{"formula": "bare Mo(110) slab", "case": "one impact of a neutral 25 eV Xe atom, incident along the normal, aimed at a point 0.1 Å from the highest Mo atom, on a line that passes 0.10 Å from Mo at the top and 1.47 Å from Mo 2.1 Å below the top, slab at 0 K", "xc": "r²SCAN molecular dynamics", "remark": "one trajectory, not a mean", "outgoing angle of the reflected xenon atom with respect to the surface normal [°]": 25, "scattering angle of reflected Xe relative to the incident direction [°]": 155}